Relaxed structures from a DFT study of the reaction CH3* + H* → CH4(g) (recombinative desorption) at two bonded surface atoms (Ga-CH3 and N-H) on otherwise clean GaN(10-10), with one Sc atom in the nearest like top site that isn't bonded to the site

They can include metastable forms and reference structures, such as a clean host or a free molecule. Learned potentials proposed many of the starting structures, and made any amorphous part.

A slab (CGa47H20N48Sc), relaxed in r2SCAN+rVV10 with the first 48 atoms held:
117
Lattice="12.7076 0 0 0 10.3482 0 0 0 25" pbc="T T F"
H 0 4.658 6
H 3.177 4.658 6
H 6.354 4.658 6
H 9.531 4.658 6
H 0 9.832 6
H 3.177 9.832 6
H 6.354 9.832 6
H 9.531 9.832 6
H 0 2.281 6.529
H 3.177 2.281 6.529
H 6.354 2.281 6.529
H 9.531 2.281 6.529
H 0 7.455 6.529
H 3.177 7.455 6.529
H 6.354 7.455 6.529
H 9.531 7.455 6.529
Ga 0 0 7.483
Ga 3.177 0 7.483
Ga 6.354 0 7.483
Ga 9.531 0 7.483
N 0 1.949 7.483
N 3.177 1.949 7.483
N 6.354 1.949 7.483
N 9.531 1.949 7.483
Ga 0 5.174 7.483
Ga 3.177 5.174 7.483
Ga 6.354 5.174 7.483
Ga 9.531 5.174 7.483
N 0 7.123 7.483
N 3.177 7.123 7.483
N 6.354 7.123 7.483
N 9.531 7.123 7.483
Ga 1.589 2.587 8.4
Ga 4.765 2.587 8.4
Ga 7.942 2.587 8.4
Ga 11.119 2.587 8.4
N 1.589 4.536 8.4
N 4.765 4.536 8.4
N 7.942 4.536 8.4
N 11.119 4.536 8.4
Ga 1.589 7.761 8.4
Ga 4.765 7.761 8.4
Ga 7.942 7.761 8.4
Ga 11.119 7.761 8.4
N 1.589 9.71 8.4
N 4.765 9.71 8.4
N 7.942 9.71 8.4
N 11.119 9.71 8.4
N 1.591 1.93 10.217
N 4.759 1.928 10.208
N 7.928 1.932 10.226
N 11.129 1.932 10.224
Ga 1.585 5.126 10.241
Ga 4.764 5.136 10.234
Ga 7.945 5.126 10.243
N 1.587 7.091 10.217
N 4.768 7.098 10.222
N 7.943 7.094 10.221
N 11.121 7.093 10.223
Ga 1.586 10.321 10.237
Ga 4.765 10.319 10.238
Ga 7.944 10.318 10.244
Ga 11.12 10.317 10.243
Ga 11.125 5.125 10.253
Ga 3.178 2.579 11.148
Ga 6.32 2.565 11.144
Ga 9.528 2.58 11.1
Ga 0.003 7.749 11.111
Ga 3.171 7.755 11.098
Ga 6.357 7.775 11.095
Ga 9.534 7.762 11.104
N 3.173 9.685 11.142
Ga 0.027 2.586 11.15
N 0.008 4.528 11.178
N 3.186 4.527 11.158
N 6.343 4.513 11.159
N 9.529 4.52 11.171
N 0.002 9.687 11.156
N 6.355 9.705 11.161
N 9.532 9.698 11.164
N 3.222 1.929 12.939
N 6.33 1.927 13.021
N 9.512 1.905 12.995
N 12.684 1.91 13.002
Ga 3.105 5.095 13.026
Ga 6.393 5.131 13.013
N 0.027 7.077 13.018
N 3.155 7.071 13.005
N 6.357 7.073 12.987
N 9.532 7.077 12.996
Ga 3.203 10.343 13.022
Ga 0.044 5.096 13.108
Ga 9.537 5.132 13.094
Ga 6.359 10.327 13.085
Ga 9.53 10.306 13.089
Ga 12.679 10.322 13.051
Ga 7.926 2.721 13.629
Ga 11.104 2.728 13.605
Ga 4.759 7.903 13.588
Ga 7.944 7.904 13.627
Ga 11.128 7.887 13.631
Ga 1.593 7.963 13.641
N 4.768 4.513 13.849
N 1.607 4.394 13.903
N 7.935 4.52 13.901
N 11.128 4.519 13.9
N 4.763 9.681 13.862
N 7.94 9.69 13.896
N 11.119 9.678 13.895
N 1.597 9.774 13.898
Ga 4.748 2.537 13.989
Sc 1.65 2.455 14.135
H 4.77 4.828 14.819
C 4.34 2.09 15.873
H 4.127 1.025 15.978
H 3.484 2.675 16.247
H 5.163 2.336 16.548

A slab (Ga47H16N48Sc), relaxed in r2SCAN+rVV10 with the first 48 atoms held:
112
Lattice="12.7076 0 0 0 10.3482 0 0 0 25" pbc="T T F"
H 0 4.658 6
H 3.177 4.658 6
H 6.354 4.658 6
H 9.531 4.658 6
H 0 9.832 6
H 3.177 9.832 6
H 6.354 9.832 6
H 9.531 9.832 6
H 0 2.281 6.529
H 3.177 2.281 6.529
H 6.354 2.281 6.529
H 9.531 2.281 6.529
H 0 7.455 6.529
H 3.177 7.455 6.529
H 6.354 7.455 6.529
H 9.531 7.455 6.529
Ga 0 0 7.483
Ga 3.177 0 7.483
Ga 6.354 0 7.483
Ga 9.531 0 7.483
N 0 1.949 7.483
N 3.177 1.949 7.483
N 6.354 1.949 7.483
N 9.531 1.949 7.483
Ga 0 5.174 7.483
Ga 3.177 5.174 7.483
Ga 6.354 5.174 7.483
Ga 9.531 5.174 7.483
N 0 7.123 7.483
N 3.177 7.123 7.483
N 6.354 7.123 7.483
N 9.531 7.123 7.483
Ga 1.589 2.587 8.4
Ga 4.765 2.587 8.4
Ga 7.942 2.587 8.4
Ga 11.119 2.587 8.4
N 1.589 4.536 8.4
N 4.765 4.536 8.4
N 7.942 4.536 8.4
N 11.119 4.536 8.4
Ga 1.589 7.761 8.4
Ga 4.765 7.761 8.4
Ga 7.942 7.761 8.4
Ga 11.119 7.761 8.4
N 1.589 9.71 8.4
N 4.765 9.71 8.4
N 7.942 9.71 8.4
N 11.119 9.71 8.4
N 1.589 1.924 10.223
N 4.756 1.929 10.22
N 7.942 1.921 10.215
N 11.128 1.929 10.22
Ga 1.588 5.13 10.243
Ga 4.763 5.129 10.248
Ga 7.942 5.132 10.246
Ga 11.122 5.129 10.248
N 1.588 7.095 10.219
N 4.765 7.095 10.222
N 7.942 7.098 10.221
N 11.12 7.095 10.222
Ga 1.588 10.312 10.241
Ga 4.765 10.315 10.242
Ga 7.942 10.307 10.245
Ga 11.119 10.315 10.242
Ga 0.018 2.592 11.14
Ga 3.159 2.592 11.139
Ga 6.352 2.583 11.095
Ga 9.533 2.583 11.095
Ga 0.003 7.749 11.109
Ga 3.174 7.749 11.109
Ga 6.352 7.762 11.104
Ga 9.532 7.762 11.104
N 0.003 4.529 11.167
N 3.174 4.529 11.167
N 6.354 4.519 11.164
N 9.531 4.519 11.164
N 0.001 9.686 11.155
N 3.176 9.686 11.155
N 6.352 9.697 11.164
N 9.533 9.697 11.164
N 3.215 1.907 12.985
N 6.372 1.9 12.986
N 9.512 1.9 12.986
N 12.669 1.907 12.985
N 0.022 7.08 13.014
N 3.155 7.08 13.014
N 6.353 7.079 12.994
N 9.531 7.079 12.994
Ga 3.208 10.317 13.046
Ga 12.676 10.317 13.047
Ga 0.035 5.103 13.09
Ga 3.142 5.103 13.09
Ga 6.352 5.135 13.085
Ga 9.533 5.135 13.085
Ga 6.356 10.303 13.088
Ga 9.529 10.303 13.088
Ga 4.791 2.733 13.597
Ga 7.942 2.734 13.628
Ga 11.094 2.733 13.597
Ga 4.76 7.888 13.631
Ga 7.942 7.897 13.633
Ga 11.125 7.888 13.631
Ga 1.588 7.957 13.645
N 1.588 4.394 13.881
N 4.759 4.521 13.891
N 7.942 4.523 13.895
N 11.126 4.521 13.891
N 4.767 9.679 13.895
N 7.942 9.686 13.897
N 11.118 9.679 13.895
N 1.589 9.771 13.902
Sc 1.589 2.48 14.13
